M-phase (P21/c) ZrO2 (-111) film with 5 layers of metal ions and vacuum on both sides, per face and per 44 Å² cell: 1 O exchanged, each for 2 Cl by one-shot HSE06 on r2SCAN+rVV10 orbitals and geometries (remark: this method missed its lab check; the k-mesh can miss a band edge) → ionisation potential from the bulk valence band maximum averaged over the two faces 8.80 eV
substrate-free HfO2 film 8 cation layers thick, cut parallel to the (112) plane of the tetragonal P42/nmc crystal, indexed with a = 3.6 Å, b = 3.6 Å, c = 5.2 Å, O adatoms in a peroxo configuration, 1 per 36 Å² cell on each face by r2SCAN+rVV10 (remark: not checked against measurements; the k-mesh can miss a band edge) → ionisation potential referenced to the higher of the two faces' vacuum levels 6.96 eV, IE (lower-E_vac face) 5.90 eV, χ (face with higher E_vac) 3.84 eV, electron affinity χ at the face with the lower vacuum level 2.78 eV, calculated energy gap (counting any surface states) 3.1 eV
polar o-phase (Pca21) Hf0.5Zr0.5O2 (001) film with 8 layers of metal ions and vacuum on both sides, polar axis along c, alternating Hf and Zr planes, 1 OH⁻ adsorbed on the positive surface and 1 H⁺ on the negative surface per 26 Å² cell by one-shot HSE06 on r2SCAN+rVV10 orbitals and geometries (remark: this method missed its lab check; sensitive to the arrangement of H; the k-mesh can miss a band edge) → bulk-referenced ionization potential of the positively polarized surface 7.66 eV, E_vac − E_VBM(bulk) at the negative polar surface 7.37 eV